First-principles data

## orthorhombic Ti12CO3N2 in Cmm2
DFT-PBEsol results
remark: doubtful: the cell and its end members may not have kept one structure
mixing enthalpy with respect to P42/mnm Ti6C2N and P42/mnm Ti6O2N: -13.06 meV/atom